Simulation summary

| crystal | system | functional | result |
|---|---|---|---|
| 2H-AlN | Ag on the Al site (Ag_Al), charge 0, spin 1, about C1 symmetry, nucleus: Al with 4 N at 1.88 to 1.90 Å, 4.59 Å from the atom with the most spin | hybrid DFT (HSE06) | aluminum-27 nuclear quadrupole coupling eQV_zz/h 3.18 MHz; ηQ 0.23; N↑ − N↓ in the atom's Voronoi cell 0.000 electrons; spin-up minus spin-down s occupation in the atom's PAW sphere -0.002 electrons; site-projected net spin of p character (PAW sphere) -0.002 electrons; d-orbital spin population in the atom's PAW sphere 0.002 electrons |
| α-Al2O3 | Mg–Hf defect pair (Mg_Al–Hf_Al), charge -1, spin 1/2, about C3 symmetry, nucleus: Al with 6 O at 1.82 to 2.00 Å, 2.9 Å from the atom with the most spin, mean of 3 alike | PBEsol on HSE06 geometries | aluminum-27 nuclear quadrupole coupling eQV_zz/h 3.81 MHz; N↑ − N↓ in the atom's Voronoi cell 0.005 electrons |